{"formula": "ZrNbGe2Si2", "sg": "C2", "xc": "GGA-PBEsol", "average Nb-site bond length (14 nearest neighbors) [Å]": 2.950}
{"formula": "monoclinic TiNbGe2Si2", "sg": "#5", "xc": "GGA-PBEsol", "average Nb-site bond length (14 nearest neighbors) [Å]": 2.883}